Calculated properties

According to r²SCAN ΔSCF on r²SCAN+rVV10 geometries, a Cl atom (bonded to Ta; Cl-Ta 2.29 Å; one of 2 alike) of intact adsorbed TaCl5 on amorphous InGaZnO4 with 6.9 OH per nm² (coverage 0.86 per nm²) (remark: not checked against measurements; one small patch, and a learned potential made the glass; the surface is metastable, as it has a lower form; at best metastable, as a reacted form is lower; a bond of the surface opens) has a core-level Cl 2p3/2 binding-energy shift (relative to Cl bonded to Ta in gaseous TaCl5, 2.32 Å from its heavy neighbour) of -1.58 eV, an initial-state part of the Cl 2p3/2 shift (relative to Cl bonded to Ta in gaseous TaCl5, 2.32 Å from its heavy neighbour) of -0.74 eV and a final-state (screening) part of the Cl 2p3/2 shift (relative to Cl bonded to Ta in gaseous TaCl5, 2.32 Å from its heavy neighbour) of -0.84 eV. At the DFT (r2SCAN) level, the O_i-H_i associate in zinc blende SiGe (F-43m, cubic) (an ordered alloy, charge +1, C1 symmetry, local vibrational mode: the 2nd highest of 5 found about its light atoms, a bend or wag of H across its bond to O) (remark: further local modes may be missing) shows a share of the mode's kinetic energy (on the defect's H) of 0.94, a share of the mode's kinetic energy (on the defect's O) of 0.06 and an angle of the motion from a ⟨111⟩ direction (for the defect's H) of 4 degrees. According to DFT (r2SCAN), a Zn atom (neighbours O at 1.96, 1.99, 2.00, 2.08 and 2.19 Å; nearest metal Ga at 2.79 Å; 4.41 Å from the defect) at interstitial H (charge 0; as H on metal; nearest metals Zn at 1.7 Å, Zn at 1.8 Å, Zn at 2.1 Å, Ga at 3.3 Å and Ga at 3.5 Å) in amorphous gallium-zinc oxide (2:1 Ga:Zn) (remark: a learned potential made the glass; this form is never the stable one in HSE06) has a net s spin on the atom (in its PAW sphere) of -0.006 electrons, a net p spin on the atom (in its PAW sphere) of -0.004 electrons and a net d spin on the atom (in its PAW sphere) of 0.049 electrons. According to r²SCAN+rVV10, the reaction Si-O + H2 → Si-H + H-O of one molecule with one Si-O bond in organosilicate glass (SiCOH) with two methyl groups to three Si (modelled as Si27C18O45H54) (at one 1.64 Å bond picked as typical, with the attacked Si bonded to 3 O and 1 C, and the leaving O to 2 Si at an angle of 134° to the bond) (remark: the glass is a bond-switching model) has a zero-point correction to the energy of the molecule beside the bond before it reacts (relative to the free gas and the empty glass) of 0.06 eV, a zero-point correction to the transition-state energy (relative to the free gas and the empty glass) of 0.14 eV and a zero-point correction to the reaction energy (from the free gas and the empty glass) of 0.24 eV.